Relaxed structures from a DFT study of MoP(PF3)3 adsorbed on Mo/N-terminated β-Mo2N(001)

They can include metastable forms and reference structures, such as a clean host or a free molecule. Learned potentials proposed many of the starting structures, and made any amorphous part.

A slab (F9Mo109N54P4), relaxed in rev-vdW-DF2 with the first 108 atoms held:
176
Lattice="12.7318 0 0 0 12.7318 0 0 0 27.5" pbc="T T F"
Mo 2.132 0 6
Mo 6.376 0 6
Mo 10.62 0 6
Mo 2.132 4.244 6
Mo 6.376 4.244 6
Mo 10.62 4.244 6
Mo 2.132 8.488 6
Mo 6.376 8.488 6
Mo 10.62 8.488 6
N 0.01 0 6.094
N 4.254 0 6.094
N 8.498 0 6.094
N 0.01 4.244 6.094
N 4.254 4.244 6.094
N 8.498 4.244 6.094
N 0.01 8.488 6.094
N 4.254 8.488 6.094
N 8.498 8.488 6.094
Mo 0.01 2.122 6.189
Mo 4.254 2.122 6.189
Mo 8.498 2.122 6.189
Mo 0.01 6.366 6.189
Mo 4.254 6.366 6.189
Mo 8.498 6.366 6.189
Mo 0.01 10.61 6.189
Mo 4.254 10.61 6.189
Mo 8.498 10.61 6.189
Mo 2.132 2.122 7.997
Mo 6.376 2.122 7.997
Mo 10.62 2.122 7.997
Mo 2.132 6.366 7.997
Mo 6.376 6.366 7.997
Mo 10.62 6.366 7.997
Mo 2.132 10.61 7.997
Mo 6.376 10.61 7.997
Mo 10.62 10.61 7.997
N 2.132 0 8.091
N 6.376 0 8.091
N 10.62 0 8.091
N 2.132 4.244 8.091
N 6.376 4.244 8.091
N 10.62 4.244 8.091
N 2.132 8.488 8.091
N 6.376 8.488 8.091
N 10.62 8.488 8.091
Mo 0.01 0 8.185
Mo 4.254 0 8.185
Mo 8.498 0 8.185
Mo 0.01 4.244 8.185
Mo 4.254 4.244 8.185
Mo 8.498 4.244 8.185
Mo 0.01 8.488 8.185
Mo 4.254 8.488 8.185
Mo 8.498 8.488 8.185
Mo 0.01 2.122 9.993
Mo 4.254 2.122 9.993
Mo 8.498 2.122 9.993
Mo 0.01 6.366 9.993
Mo 4.254 6.366 9.993
Mo 8.498 6.366 9.993
Mo 0.01 10.61 9.993
Mo 4.254 10.61 9.993
Mo 8.498 10.61 9.993
N 2.132 2.122 10.088
N 6.376 2.122 10.088
N 10.62 2.122 10.088
N 2.132 6.366 10.088
N 6.376 6.366 10.088
N 10.62 6.366 10.088
N 2.132 10.61 10.088
N 6.376 10.61 10.088
N 10.62 10.61 10.088
Mo 2.132 0 10.182
Mo 6.376 0 10.182
Mo 10.62 0 10.182
Mo 2.132 4.244 10.182
Mo 6.376 4.244 10.182
Mo 10.62 4.244 10.182
Mo 2.132 8.488 10.182
Mo 6.376 8.488 10.182
Mo 10.62 8.488 10.182
Mo 0.01 0 11.99
Mo 4.254 0 11.99
Mo 8.498 0 11.99
Mo 0.01 4.244 11.99
Mo 4.254 4.244 11.99
Mo 8.498 4.244 11.99
Mo 0.01 8.488 11.99
Mo 4.254 8.488 11.99
Mo 8.498 8.488 11.99
N 0.01 2.122 12.084
N 4.254 2.122 12.084
N 8.498 2.122 12.084
N 0.01 6.366 12.084
N 4.254 6.366 12.084
N 8.498 6.366 12.084
N 0.01 10.61 12.084
N 4.254 10.61 12.084
N 8.498 10.61 12.084
Mo 2.132 2.122 12.178
Mo 6.376 2.122 12.178
Mo 10.62 2.122 12.178
Mo 2.132 6.366 12.178
Mo 6.376 6.366 12.178
Mo 10.62 6.366 12.178
Mo 2.132 10.61 12.178
Mo 6.376 10.61 12.178
Mo 10.62 10.61 12.178
N 0.013 4.24 14.048
Mo 2.135 8.489 13.976
N 0.012 0.009 14.058
Mo 2.123 0.063 14.114
Mo 2.137 4.225 14.128
N 4.259 4.241 14.055
N 8.5 4.24 14.062
Mo 10.616 4.249 14.149
N 0.024 8.487 14.069
N 4.26 8.486 14.057
N 8.506 8.488 14.07
N 4.252 12.728 14.052
N 8.502 12.724 14.064
Mo 6.374 4.255 14.153
Mo 0.009 6.351 14.245
Mo 6.363 8.498 14.168
Mo 10.631 8.51 14.167
Mo 4.346 10.605 14.239
Mo 12.69 10.596 14.205
Mo 6.379 12.72 14.157
Mo 10.637 12.709 14.164
Mo 0.034 2.119 14.26
Mo 4.229 2.124 14.275
Mo 8.516 2.115 14.266
Mo 4.252 6.374 14.265
Mo 8.499 6.359 14.268
Mo 8.475 10.607 14.261
Mo 2.142 2.131 15.989
Mo 6.388 2.132 15.962
Mo 10.633 2.113 15.973
Mo 0 4.235 16.036
Mo 10.626 6.346 15.967
Mo 2.106 6.39 15.969
Mo 6.391 6.367 15.964
N 2.133 8.479 16.026
Mo 2.113 10.623 15.971
Mo 6.396 10.616 15.978
Mo 4.279 12.716 16.046
Mo 8.485 0.017 16.062
Mo 8.501 4.211 16.059
Mo 4.225 4.257 16.054
Mo 4.299 8.508 16.082
Mo 8.467 8.472 16.06
Mo 12.61 8.513 16.09
Mo 10.722 10.611 16.055
Mo 0.031 12.591 16.089
N 6.381 0 16.338
N 10.601 0.029 16.305
N 2.179 0.063 16.256
N 10.619 4.238 16.324
N 2.111 4.25 16.29
N 6.361 4.251 16.313
N 10.518 8.437 16.338
N 6.383 8.498 16.364
P 0.164 10.507 17.568
Mo 1.995 8.655 18.087
F 3.586 5.513 18.586
P 3.48 7.105 18.953
F 5.075 7.321 18.963
F 2.724 11.756 19.349
F 11.614 8.089 19.443
F 0.225 6.129 19.519
P 0.423 7.711 19.534
P 3.028 10.2 19.487
F 4.616 10.331 19.468
F 3.383 6.813 20.52
F 0.553 7.856 21.105
F 2.877 10.123 21.061

A slab (F9Mo109N54P4), relaxed in rev-vdW-DF2 with the first 108 atoms held:
176
Lattice="12.7318 0 0 0 12.7318 0 0 0 27.5" pbc="T T F"
Mo 2.132 0 6
Mo 6.376 0 6
Mo 10.62 0 6
Mo 2.132 4.244 6
Mo 6.376 4.244 6
Mo 10.62 4.244 6
Mo 2.132 8.488 6
Mo 6.376 8.488 6
Mo 10.62 8.488 6
N 0.01 0 6.094
N 4.254 0 6.094
N 8.498 0 6.094
N 0.01 4.244 6.094
N 4.254 4.244 6.094
N 8.498 4.244 6.094
N 0.01 8.488 6.094
N 4.254 8.488 6.094
N 8.498 8.488 6.094
Mo 0.01 2.122 6.189
Mo 4.254 2.122 6.189
Mo 8.498 2.122 6.189
Mo 0.01 6.366 6.189
Mo 4.254 6.366 6.189
Mo 8.498 6.366 6.189
Mo 0.01 10.61 6.189
Mo 4.254 10.61 6.189
Mo 8.498 10.61 6.189
Mo 2.132 2.122 7.997
Mo 6.376 2.122 7.997
Mo 10.62 2.122 7.997
Mo 2.132 6.366 7.997
Mo 6.376 6.366 7.997
Mo 10.62 6.366 7.997
Mo 2.132 10.61 7.997
Mo 6.376 10.61 7.997
Mo 10.62 10.61 7.997
N 2.132 0 8.091
N 6.376 0 8.091
N 10.62 0 8.091
N 2.132 4.244 8.091
N 6.376 4.244 8.091
N 10.62 4.244 8.091
N 2.132 8.488 8.091
N 6.376 8.488 8.091
N 10.62 8.488 8.091
Mo 0.01 0 8.185
Mo 4.254 0 8.185
Mo 8.498 0 8.185
Mo 0.01 4.244 8.185
Mo 4.254 4.244 8.185
Mo 8.498 4.244 8.185
Mo 0.01 8.488 8.185
Mo 4.254 8.488 8.185
Mo 8.498 8.488 8.185
Mo 0.01 2.122 9.993
Mo 4.254 2.122 9.993
Mo 8.498 2.122 9.993
Mo 0.01 6.366 9.993
Mo 4.254 6.366 9.993
Mo 8.498 6.366 9.993
Mo 0.01 10.61 9.993
Mo 4.254 10.61 9.993
Mo 8.498 10.61 9.993
N 2.132 2.122 10.088
N 6.376 2.122 10.088
N 10.62 2.122 10.088
N 2.132 6.366 10.088
N 6.376 6.366 10.088
N 10.62 6.366 10.088
N 2.132 10.61 10.088
N 6.376 10.61 10.088
N 10.62 10.61 10.088
Mo 2.132 0 10.182
Mo 6.376 0 10.182
Mo 10.62 0 10.182
Mo 2.132 4.244 10.182
Mo 6.376 4.244 10.182
Mo 10.62 4.244 10.182
Mo 2.132 8.488 10.182
Mo 6.376 8.488 10.182
Mo 10.62 8.488 10.182
Mo 0.01 0 11.99
Mo 4.254 0 11.99
Mo 8.498 0 11.99
Mo 0.01 4.244 11.99
Mo 4.254 4.244 11.99
Mo 8.498 4.244 11.99
Mo 0.01 8.488 11.99
Mo 4.254 8.488 11.99
Mo 8.498 8.488 11.99
N 0.01 2.122 12.084
N 4.254 2.122 12.084
N 8.498 2.122 12.084
N 0.01 6.366 12.084
N 4.254 6.366 12.084
N 8.498 6.366 12.084
N 0.01 10.61 12.084
N 4.254 10.61 12.084
N 8.498 10.61 12.084
Mo 2.132 2.122 12.178
Mo 6.376 2.122 12.178
Mo 10.62 2.122 12.178
Mo 2.132 6.366 12.178
Mo 6.376 6.366 12.178
Mo 10.62 6.366 12.178
Mo 2.132 10.61 12.178
Mo 6.376 10.61 12.178
Mo 10.62 10.61 12.178
N 0.014 4.24 14.048
Mo 2.135 8.487 13.978
N 0.012 0.009 14.057
Mo 2.123 0.062 14.112
Mo 2.137 4.226 14.128
N 4.259 4.241 14.055
N 8.5 4.24 14.062
Mo 10.616 4.248 14.149
N 0.024 8.487 14.07
N 4.26 8.485 14.057
N 8.506 8.487 14.07
N 4.252 12.728 14.052
N 8.502 12.723 14.064
Mo 6.375 4.255 14.153
Mo 0.01 6.351 14.245
Mo 6.363 8.497 14.168
Mo 10.631 8.51 14.167
Mo 4.346 10.605 14.239
Mo 12.69 10.596 14.205
Mo 6.379 12.72 14.157
Mo 10.637 12.71 14.164
Mo 0.033 2.119 14.26
Mo 4.23 2.122 14.274
Mo 8.517 2.115 14.266
Mo 4.251 6.374 14.265
Mo 8.499 6.359 14.268
Mo 8.474 10.607 14.261
Mo 2.143 2.131 15.989
Mo 6.388 2.131 15.962
Mo 10.633 2.114 15.974
Mo 0.001 4.235 16.036
Mo 10.627 6.346 15.967
Mo 2.109 6.39 15.974
Mo 6.389 6.366 15.966
N 2.132 8.479 16.028
Mo 2.112 10.624 15.969
Mo 6.396 10.617 15.978
Mo 4.279 12.716 16.046
Mo 8.485 0.016 16.062
Mo 8.501 4.211 16.059
Mo 4.227 4.251 16.052
Mo 4.298 8.509 16.083
Mo 8.467 8.472 16.06
Mo 12.611 8.514 16.09
Mo 10.722 10.61 16.055
Mo 0.029 12.592 16.089
N 6.381 0 16.338
N 10.6 0.029 16.306
N 2.178 0.063 16.253
N 2.113 4.25 16.292
N 10.62 4.238 16.323
N 6.362 4.251 16.314
N 10.519 8.437 16.338
N 6.383 8.498 16.363
P 0.161 10.511 17.567
Mo 1.992 8.663 18.089
F 3.51 5.517 18.657
F 5.071 7.285 18.923
P 3.469 7.115 18.971
F 2.782 11.773 19.295
F 11.609 8.097 19.442
F 0.225 6.143 19.535
P 0.419 7.726 19.538
P 3.027 10.211 19.485
F 4.617 10.288 19.523
F 3.417 6.891 20.551
F 0.547 7.883 21.108
F 2.813 10.184 21.053

A slab (F9Mo109N54P4), relaxed in rev-vdW-DF2 with the first 108 atoms held:
176
Lattice="12.7318 0 0 0 12.7318 0 0 0 27.5" pbc="T T F"
Mo 2.132 0 6
Mo 6.376 0 6
Mo 10.62 0 6
Mo 2.132 4.244 6
Mo 6.376 4.244 6
Mo 10.62 4.244 6
Mo 2.132 8.488 6
Mo 6.376 8.488 6
Mo 10.62 8.488 6
N 0.01 0 6.094
N 4.254 0 6.094
N 8.498 0 6.094
N 0.01 4.244 6.094
N 4.254 4.244 6.094
N 8.498 4.244 6.094
N 0.01 8.488 6.094
N 4.254 8.488 6.094
N 8.498 8.488 6.094
Mo 0.01 2.122 6.189
Mo 4.254 2.122 6.189
Mo 8.498 2.122 6.189
Mo 0.01 6.366 6.189
Mo 4.254 6.366 6.189
Mo 8.498 6.366 6.189
Mo 0.01 10.61 6.189
Mo 4.254 10.61 6.189
Mo 8.498 10.61 6.189
Mo 2.132 2.122 7.997
Mo 6.376 2.122 7.997
Mo 10.62 2.122 7.997
Mo 2.132 6.366 7.997
Mo 6.376 6.366 7.997
Mo 10.62 6.366 7.997
Mo 2.132 10.61 7.997
Mo 6.376 10.61 7.997
Mo 10.62 10.61 7.997
N 2.132 0 8.091
N 6.376 0 8.091
N 10.62 0 8.091
N 2.132 4.244 8.091
N 6.376 4.244 8.091
N 10.62 4.244 8.091
N 2.132 8.488 8.091
N 6.376 8.488 8.091
N 10.62 8.488 8.091
Mo 0.01 0 8.185
Mo 4.254 0 8.185
Mo 8.498 0 8.185
Mo 0.01 4.244 8.185
Mo 4.254 4.244 8.185
Mo 8.498 4.244 8.185
Mo 0.01 8.488 8.185
Mo 4.254 8.488 8.185
Mo 8.498 8.488 8.185
Mo 0.01 2.122 9.993
Mo 4.254 2.122 9.993
Mo 8.498 2.122 9.993
Mo 0.01 6.366 9.993
Mo 4.254 6.366 9.993
Mo 8.498 6.366 9.993
Mo 0.01 10.61 9.993
Mo 4.254 10.61 9.993
Mo 8.498 10.61 9.993
N 2.132 2.122 10.088
N 6.376 2.122 10.088
N 10.62 2.122 10.088
N 2.132 6.366 10.088
N 6.376 6.366 10.088
N 10.62 6.366 10.088
N 2.132 10.61 10.088
N 6.376 10.61 10.088
N 10.62 10.61 10.088
Mo 2.132 0 10.182
Mo 6.376 0 10.182
Mo 10.62 0 10.182
Mo 2.132 4.244 10.182
Mo 6.376 4.244 10.182
Mo 10.62 4.244 10.182
Mo 2.132 8.488 10.182
Mo 6.376 8.488 10.182
Mo 10.62 8.488 10.182
Mo 0.01 0 11.99
Mo 4.254 0 11.99
Mo 8.498 0 11.99
Mo 0.01 4.244 11.99
Mo 4.254 4.244 11.99
Mo 8.498 4.244 11.99
Mo 0.01 8.488 11.99
Mo 4.254 8.488 11.99
Mo 8.498 8.488 11.99
N 0.01 2.122 12.084
N 4.254 2.122 12.084
N 8.498 2.122 12.084
N 0.01 6.366 12.084
N 4.254 6.366 12.084
N 8.498 6.366 12.084
N 0.01 10.61 12.084
N 4.254 10.61 12.084
N 8.498 10.61 12.084
Mo 2.132 2.122 12.178
Mo 6.376 2.122 12.178
Mo 10.62 2.122 12.178
Mo 2.132 6.366 12.178
Mo 6.376 6.366 12.178
Mo 10.62 6.366 12.178
Mo 2.132 10.61 12.178
Mo 6.376 10.61 12.178
Mo 10.62 10.61 12.178
Mo 6.373 0.001 13.978
N 8.494 4.248 14.048
N 0.002 0.001 14.07
N 4.248 0.002 14.057
N 8.484 0.001 14.069
N 0.008 4.248 14.062
N 4.249 4.247 14.055
Mo 10.624 4.24 14.149
Mo 6.371 4.261 14.128
Mo 6.385 8.425 14.112
N 0.006 8.496 14.064
N 4.256 8.492 14.052
N 8.496 8.479 14.057
Mo 8.498 2.137 14.245
Mo 2.133 4.233 14.153
Mo 2.129 8.499 14.157
Mo 10.602 8.51 14.164
Mo 4.162 10.614 14.239
Mo 8.55 10.624 14.205
Mo 2.145 12.722 14.168
Mo 10.609 12.71 14.167
Mo 0.009 2.129 14.268
Mo 4.257 2.114 14.265
Mo 4.278 6.365 14.274
Mo 8.475 6.369 14.26
Mo 12.723 6.373 14.266
Mo 0.033 10.613 14.261
N 6.376 0.009 16.028
Mo 2.119 2.121 15.966
Mo 6.4 2.098 15.974
Mo 10.613 2.142 15.967
Mo 8.507 4.253 16.036
Mo 2.12 6.357 15.962
Mo 6.365 6.357 15.989
Mo 10.607 6.374 15.974
Mo 4.229 8.504 16.046
Mo 2.112 10.603 15.978
Mo 6.395 10.596 15.969
Mo 0.041 0.016 16.06
Mo 4.281 4.236 16.053
Mo 0.007 4.277 16.059
Mo 0.023 8.472 16.062
Mo 8.478 8.628 16.089
Mo 10.518 10.609 16.055
Mo 4.21 12.711 16.083
Mo 8.629 12.707 16.09
N 10.721 0.051 16.338
N 2.146 4.237 16.314
N 6.395 4.238 16.292
N 10.62 4.25 16.323
N 6.33 8.425 16.253
N 2.127 8.488 16.338
N 10.64 8.459 16.306
N 2.125 12.722 16.363
P 8.347 10.709 17.567
Mo 6.516 12.556 18.089
F 4.983 2.968 18.648
F 3.437 1.191 18.936
P 5.037 1.371 18.971
F 5.74 9.446 19.302
F 9.631 0.395 19.439
P 8.088 0.76 19.54
F 8.276 2.343 19.545
F 3.89 10.915 19.503
P 5.481 11.006 19.481
F 5.1 1.607 20.549
F 7.964 0.594 21.109
F 5.677 11.043 21.052

A slab (F9Mo109N54P4), relaxed in rev-vdW-DF2 with the first 108 atoms held:
176
Lattice="12.7318 0 0 0 12.7318 0 0 0 27.5" pbc="T T F"
Mo 2.132 0 6
Mo 6.376 0 6
Mo 10.62 0 6
Mo 2.132 4.244 6
Mo 6.376 4.244 6
Mo 10.62 4.244 6
Mo 2.132 8.488 6
Mo 6.376 8.488 6
Mo 10.62 8.488 6
N 0.01 0 6.094
N 4.254 0 6.094
N 8.498 0 6.094
N 0.01 4.244 6.094
N 4.254 4.244 6.094
N 8.498 4.244 6.094
N 0.01 8.488 6.094
N 4.254 8.488 6.094
N 8.498 8.488 6.094
Mo 0.01 2.122 6.189
Mo 4.254 2.122 6.189
Mo 8.498 2.122 6.189
Mo 0.01 6.366 6.189
Mo 4.254 6.366 6.189
Mo 8.498 6.366 6.189
Mo 0.01 10.61 6.189
Mo 4.254 10.61 6.189
Mo 8.498 10.61 6.189
Mo 2.132 2.122 7.997
Mo 6.376 2.122 7.997
Mo 10.62 2.122 7.997
Mo 2.132 6.366 7.997
Mo 6.376 6.366 7.997
Mo 10.62 6.366 7.997
Mo 2.132 10.61 7.997
Mo 6.376 10.61 7.997
Mo 10.62 10.61 7.997
N 2.132 0 8.091
N 6.376 0 8.091
N 10.62 0 8.091
N 2.132 4.244 8.091
N 6.376 4.244 8.091
N 10.62 4.244 8.091
N 2.132 8.488 8.091
N 6.376 8.488 8.091
N 10.62 8.488 8.091
Mo 0.01 0 8.185
Mo 4.254 0 8.185
Mo 8.498 0 8.185
Mo 0.01 4.244 8.185
Mo 4.254 4.244 8.185
Mo 8.498 4.244 8.185
Mo 0.01 8.488 8.185
Mo 4.254 8.488 8.185
Mo 8.498 8.488 8.185
Mo 0.01 2.122 9.993
Mo 4.254 2.122 9.993
Mo 8.498 2.122 9.993
Mo 0.01 6.366 9.993
Mo 4.254 6.366 9.993
Mo 8.498 6.366 9.993
Mo 0.01 10.61 9.993
Mo 4.254 10.61 9.993
Mo 8.498 10.61 9.993
N 2.132 2.122 10.088
N 6.376 2.122 10.088
N 10.62 2.122 10.088
N 2.132 6.366 10.088
N 6.376 6.366 10.088
N 10.62 6.366 10.088
N 2.132 10.61 10.088
N 6.376 10.61 10.088
N 10.62 10.61 10.088
Mo 2.132 0 10.182
Mo 6.376 0 10.182
Mo 10.62 0 10.182
Mo 2.132 4.244 10.182
Mo 6.376 4.244 10.182
Mo 10.62 4.244 10.182
Mo 2.132 8.488 10.182
Mo 6.376 8.488 10.182
Mo 10.62 8.488 10.182
Mo 0.01 0 11.99
Mo 4.254 0 11.99
Mo 8.498 0 11.99
Mo 0.01 4.244 11.99
Mo 4.254 4.244 11.99
Mo 8.498 4.244 11.99
Mo 0.01 8.488 11.99
Mo 4.254 8.488 11.99
Mo 8.498 8.488 11.99
N 0.01 2.122 12.084
N 4.254 2.122 12.084
N 8.498 2.122 12.084
N 0.01 6.366 12.084
N 4.254 6.366 12.084
N 8.498 6.366 12.084
N 0.01 10.61 12.084
N 4.254 10.61 12.084
N 8.498 10.61 12.084
Mo 2.132 2.122 12.178
Mo 6.376 2.122 12.178
Mo 10.62 2.122 12.178
Mo 2.132 6.366 12.178
Mo 6.376 6.366 12.178
Mo 10.62 6.366 12.178
Mo 2.132 10.61 12.178
Mo 6.376 10.61 12.178
Mo 10.62 10.61 12.178
N 8.501 4.24 14.048
Mo 10.623 8.488 13.977
N 8.5 0.009 14.058
Mo 10.611 0.063 14.113
N 0.015 4.241 14.055
N 4.256 4.24 14.062
Mo 6.372 4.248 14.149
Mo 10.625 4.226 14.128
N 0.016 8.486 14.057
N 4.262 8.487 14.07
N 8.512 8.487 14.069
N 0.008 12.728 14.052
N 4.258 12.723 14.064
Mo 2.13 4.255 14.153
Mo 8.498 6.351 14.245
Mo 2.119 8.498 14.168
Mo 6.387 8.51 14.167
Mo 0.102 10.605 14.239
Mo 8.446 10.596 14.205
Mo 2.135 12.72 14.157
Mo 6.393 12.709 14.164
Mo 4.272 2.115 14.266
Mo 8.522 2.119 14.26
Mo 12.717 2.123 14.274
Mo 0.008 6.374 14.265
Mo 4.255 6.359 14.268
Mo 4.231 10.607 14.261
Mo 2.144 2.132 15.962
Mo 6.389 2.113 15.974
Mo 10.63 2.131 15.989
Mo 8.488 4.235 16.036
Mo 6.383 6.346 15.967
Mo 2.146 6.367 15.965
Mo 10.594 6.389 15.972
N 10.62 8.479 16.027
Mo 2.152 10.616 15.978
Mo 10.601 10.623 15.97
Mo 0.035 12.716 16.046
Mo 4.241 0.016 16.062
Mo 4.257 4.211 16.059
Mo 12.714 4.255 16.053
Mo 0.054 8.508 16.082
Mo 4.223 8.472 16.06
Mo 8.367 8.513 16.09
Mo 6.478 10.611 16.055
Mo 8.518 12.591 16.089
N 2.137 0 16.338
N 6.357 0.029 16.306
N 10.666 0.063 16.255
N 6.375 4.238 16.323
N 10.6 4.25 16.291
N 2.117 4.251 16.314
N 6.275 8.437 16.338
N 2.139 8.498 16.364
P 8.649 10.508 17.567
Mo 10.482 8.66 18.088
F 12.052 5.517 18.611
P 11.963 7.111 18.962
F 0.828 7.315 18.959
F 11.228 11.764 19.334
F 7.37 8.095 19.445
P 8.913 7.729 19.546
P 11.523 10.207 19.479
F 0.38 10.33 19.46
F 8.726 6.146 19.558
F 11.875 6.839 20.534
F 9.038 7.903 21.114
F 11.372 10.137 21.054

A slab (F9Mo109N54P4), relaxed in rev-vdW-DF2 with the first 108 atoms held:
176
Lattice="12.7318 0 0 0 12.7318 0 0 0 27.5" pbc="T T F"
Mo 2.132 0 6
Mo 6.376 0 6
Mo 10.62 0 6
Mo 2.132 4.244 6
Mo 6.376 4.244 6
Mo 10.62 4.244 6
Mo 2.132 8.488 6
Mo 6.376 8.488 6
Mo 10.62 8.488 6
N 0.01 0 6.094
N 4.254 0 6.094
N 8.498 0 6.094
N 0.01 4.244 6.094
N 4.254 4.244 6.094
N 8.498 4.244 6.094
N 0.01 8.488 6.094
N 4.254 8.488 6.094
N 8.498 8.488 6.094
Mo 0.01 2.122 6.189
Mo 4.254 2.122 6.189
Mo 8.498 2.122 6.189
Mo 0.01 6.366 6.189
Mo 4.254 6.366 6.189
Mo 8.498 6.366 6.189
Mo 0.01 10.61 6.189
Mo 4.254 10.61 6.189
Mo 8.498 10.61 6.189
Mo 2.132 2.122 7.997
Mo 6.376 2.122 7.997
Mo 10.62 2.122 7.997
Mo 2.132 6.366 7.997
Mo 6.376 6.366 7.997
Mo 10.62 6.366 7.997
Mo 2.132 10.61 7.997
Mo 6.376 10.61 7.997
Mo 10.62 10.61 7.997
N 2.132 0 8.091
N 6.376 0 8.091
N 10.62 0 8.091
N 2.132 4.244 8.091
N 6.376 4.244 8.091
N 10.62 4.244 8.091
N 2.132 8.488 8.091
N 6.376 8.488 8.091
N 10.62 8.488 8.091
Mo 0.01 0 8.185
Mo 4.254 0 8.185
Mo 8.498 0 8.185
Mo 0.01 4.244 8.185
Mo 4.254 4.244 8.185
Mo 8.498 4.244 8.185
Mo 0.01 8.488 8.185
Mo 4.254 8.488 8.185
Mo 8.498 8.488 8.185
Mo 0.01 2.122 9.993
Mo 4.254 2.122 9.993
Mo 8.498 2.122 9.993
Mo 0.01 6.366 9.993
Mo 4.254 6.366 9.993
Mo 8.498 6.366 9.993
Mo 0.01 10.61 9.993
Mo 4.254 10.61 9.993
Mo 8.498 10.61 9.993
N 2.132 2.122 10.088
N 6.376 2.122 10.088
N 10.62 2.122 10.088
N 2.132 6.366 10.088
N 6.376 6.366 10.088
N 10.62 6.366 10.088
N 2.132 10.61 10.088
N 6.376 10.61 10.088
N 10.62 10.61 10.088
Mo 2.132 0 10.182
Mo 6.376 0 10.182
Mo 10.62 0 10.182
Mo 2.132 4.244 10.182
Mo 6.376 4.244 10.182
Mo 10.62 4.244 10.182
Mo 2.132 8.488 10.182
Mo 6.376 8.488 10.182
Mo 10.62 8.488 10.182
Mo 0.01 0 11.99
Mo 4.254 0 11.99
Mo 8.498 0 11.99
Mo 0.01 4.244 11.99
Mo 4.254 4.244 11.99
Mo 8.498 4.244 11.99
Mo 0.01 8.488 11.99
Mo 4.254 8.488 11.99
Mo 8.498 8.488 11.99
N 0.01 2.122 12.084
N 4.254 2.122 12.084
N 8.498 2.122 12.084
N 0.01 6.366 12.084
N 4.254 6.366 12.084
N 8.498 6.366 12.084
N 0.01 10.61 12.084
N 4.254 10.61 12.084
N 8.498 10.61 12.084
Mo 2.132 2.122 12.178
Mo 6.376 2.122 12.178
Mo 10.62 2.122 12.178
Mo 2.132 6.366 12.178
Mo 6.376 6.366 12.178
Mo 10.62 6.366 12.178
Mo 2.132 10.61 12.178
Mo 6.376 10.61 12.178
Mo 10.62 10.61 12.178
N 4.254 0.005 14.015
Mo 2.13 0.08 14.045
N 8.495 4.247 14.048
Mo 2.133 8.477 13.964
N 0.01 0.006 14.057
N 0.012 4.243 14.052
N 4.257 4.244 14.085
Mo 6.364 4.292 14.103
N 0.013 8.479 14.073
N 4.252 8.502 14.056
N 8.501 8.479 14.062
N 8.501 12.714 14.069
Mo 2.165 4.231 14.158
Mo 10.6 4.274 14.151
Mo 12.678 6.346 14.228
Mo 4.22 6.358 14.202
Mo 6.362 8.505 14.165
Mo 10.639 8.504 14.179
Mo 4.366 10.615 14.223
Mo 12.668 10.585 14.197
Mo 6.375 12.697 14.156
Mo 10.634 12.695 14.178
Mo 0.068 2.115 14.254
Mo 4.222 2.091 14.272
Mo 8.492 2.112 14.267
Mo 8.514 6.351 14.266
Mo 8.481 10.594 14.277
Mo 6.398 2.121 15.942
Mo 2.088 10.62 15.893
Mo 2.124 2.112 15.972
Mo 10.641 2.108 15.953
Mo 8.543 4.165 16.048
Mo 12.704 4.216 16.037
Mo 10.65 6.349 15.97
Mo 2.178 6.385 16.032
N 2.131 8.472 16.022
Mo 8.508 8.459 16.049
Mo 6.384 10.618 16.009
Mo 4.267 12.66 16.047
Mo 8.507 0.023 16.062
Mo 6.367 6.319 16.142
Mo 4.388 8.382 16.092
Mo 12.641 8.54 16.108
Mo 10.705 10.602 16.052
Mo 12.727 12.573 16.083
N 2.154 0.042 16.164
N 6.396 4.179 16.19
Mo 4.157 4.272 16.183
N 6.392 0.005 16.306
N 10.601 0.02 16.329
N 2.032 4.198 16.293
N 10.619 4.232 16.345
N 6.463 8.532 16.315
N 10.55 8.43 16.364
P 4.077 6.457 17.497
P 0.266 10.527 17.603
F 4.225 3.412 17.937
F 7.106 6.231 17.951
Mo 2.308 9.088 18.008
F 4.054 12.152 18.192
F 5.594 10.379 18.336
P 3.953 10.441 18.698
F 4.338 6.277 19.077
P 1.513 8.823 20.232
F 4.237 10.893 20.193
F 0.016 8.355 20.448
F 2.206 7.761 21.168
F 1.493 10.039 21.235
